[TM] KAgReBrCl5 (P1) (remark: doubtful): calculated band gap = 1.01 eV
[PET-OMat-S (machine-learned potential)] RhPtNi2 (P4mm), (110) slab, 3.8 Å slab: surface energy = 2.11 J/m²